{"formula": "Ba2TlSbO6", "sg": "R-3", "xc": "DFT-HSE06", "theoretical band gap [eV]": 1.61}
{"formula": "CdHg2ZnTe4", "sg": "I-4", "case": "-0.8% biaxial strain in the (001) plane", "xc": "DFT-HSE06", "theoretical band gap [eV]": 0.80}
{"formula": "YP", "sg": "Cmcm", "expt.": "YP (Fm-3m): band gap = 1.0 eV", "xc": "DFT (LDA)", "theoretical band gap [eV]": 0.00}
{"formula": "TaAgCu", "sg": "P4/nmm", "case": "-0.5% [100] uniaxial strain", "xc": "DFT-PBEsol", "theoretical band gap [eV]": 0.00}
{"formula": "K2RbAsF6", "sg": "Fm-3m", "xc": "DFT-r2SCAN", "theoretical band gap [eV]": 4.27}
{"formula": "SrPd₂In", "sg": "Pmma", "case": "(001) plane strained biaxially by -2%", "xc": "DFT-r2SCAN", "theoretical band gap [eV]": 0.00}
{"formula": "Ti₂S₃", "sg": "R3̄", "case": "+3% strain along the [112̄0] axis, no transverse cell relaxation", "xc": "BEEF-vdW", "theoretical band gap [eV]": 0.00}
{"formula": "NbNi₈", "sg": "I4/mmm", "case": "(100) plane strained biaxially by +1.5%", "xc": "BEEF-vdW", "theoretical band gap [eV]": 0.00}
{"formula": "BaSrRu2O6", "sg": "Imm2", "case": "+1.5% uniaxial strain along [001]", "xc": "DFT-HSE06", "theoretical band gap [eV]": 0.00}
{"formula": "ordered Ga₀.₅Al₀.₅P₀.₅As₀.₅", "sg": "Pmm2", "xc": "DFT (LDA)", "theoretical band gap [eV]": 1.12}
{"formula": "Na₂NiSnO₄", "sg": "P2/m", "case": "magnetic moments in a 120° spiral", "xc": "DFT-HSE06", "theoretical band gap [eV]": 3.20}
{"formula": "HfScZn4", "sg": "P63mc", "xc": "DFT-HSE06", "theoretical band gap [eV]": 0.00}
{"formula": "C8H9NOS", "sg": "P-1", "case": "at 4.5 GPa", "xc": "HSE06+D3", "theoretical band gap [eV]": 4.34}
{"formula": "ordered In₀.₂Al₀.₈Sb₀.₈As₀.₂", "sg": "I4̄", "xc": "DFT-HSE06", "theoretical band gap [eV]": 1.81}
{"formula": "PdNi2InSb", "sg": "P3m1", "case": "+3% biaxial strain in the (0001) plane, other dimensions held", "xc": "HISS+SOC", "theoretical band gap [eV]": 0.00}
{"formula": "SrZrO3", "sg": "Pnma", "case": "+2.4% uniaxial strain along [100], other dimensions held", "xc": "DFT-HSE06", "theoretical band gap [eV]": 5.27}
{"formula": "Pt2Al", "sg": "Pnma", "case": "+0.5% biaxial strain in the (100) plane", "xc": "r2SCAN-L", "theoretical band gap [eV]": 0.00}
{"formula": "ZnPb3O4", "sg": "Amm2", "xc": "DD-r2SCANH", "theoretical band gap [eV]": 1.56}
{"formula": "Pd₂CuGa", "sg": "P4/mmm", "case": "(001) plane strained biaxially by -0.8%", "xc": "HISS", "theoretical band gap [eV]": 0.00}
{"formula": "InZrN2", "sg": "Fd-3m", "xc": "DFT (LDA)", "theoretical band gap [eV]": 0.00}
{"formula": "PbI₂", "sg": "Pnma", "expt.": "PbI2 (hexagonal, P-3m1): band gap = 2.32 eV (298 K)", "xc": "DD-r2SCANH", "theoretical band gap [eV]": 3.46}
{"formula": "Ac2O3", "sg": "P-3m1", "xc": "DFT-HSE06", "theoretical band gap [eV]": 4.98}
{"formula": "Fe₃Ge", "sg": "Pm3̄m", "case": "(001) plane strained biaxially by +1%", "xc": "TPSS", "theoretical band gap [eV]": 0.00}
{"formula": "C14H30Cl2N4O8", "sg": "P1", "case": "at 1 GPa", "xc": "r2SCAN+D3(BJ)", "remark": "doubtful: the cell isn't fully relaxed", "theoretical band gap [eV]": 5.38}